First-principles data

| compound | space group | case | functional | remark | result |
|---|---|---|---|---|---|
| CoPt3 | - | (111) film, about 11 Å thick, with Fe for the outermost Co | HSE | - | electronic density of states near the Fermi level (within about 0.2 eV) 0.486 states/eV per atom; spin polarization around the Fermi energy -4.76 %; max. atomic spin moment m_s 3.779 Bohr magnetons |
| Sc₃NiGa₃Ge₂(10-10) surface | P-62m, no. 189 | 17.2 Å film | HSEsol | - | electronic density of states near the Fermi level (within about 0.2 eV) 0.315 states/eV per atom |
| Rh₈Pd(110) surface | I4/mmm, no. 139 | 11.4 Å film | rVV10 | - | electronic density of states near the Fermi level (within about 0.2 eV) 1.620 states/eV per atom |
| LaPdGaAl(11-20) surface | R3m, no. 160 | 4.2 Å film | r²SCAN | - | electronic density of states near the Fermi level (within about 0.2 eV) 1.156 states/eV per atom |
| LaYCu₂Si₂ | - | (11-20) film, about 8 Å thick (on the ordered crystal's own axes), with Ni for the outermost Cu | r²SCAN | - | electronic density of states near the Fermi level (within about 0.2 eV) 0.498 states/eV per atom |
| MgTbNi | Cmcm, no. 63 | - | r²SCAN | - | electronic density of states near the Fermi level (within about 0.2 eV) 1.942 states/eV per atom; spin polarization around the Fermi energy -69.31 %; max. atomic spin moment m_s 6.054 Bohr magnetons |
| PtAuCuIn(100) surface | I-4m2, no. 119 | 9.9 Å film | r²SCAN+SOC | doubtful | electronic density of states near the Fermi level (within about 0.2 eV) 0.391 states/eV per atom |
| MgCrO₃ | R-3, no. 148 | - | r²SCAN-L | - | electronic density of states near the Fermi level (within about 0.2 eV) 0.567 states/eV per atom; spin polarization around the Fermi energy 100 %; max. atomic spin moment m_s 2.034 Bohr magnetons |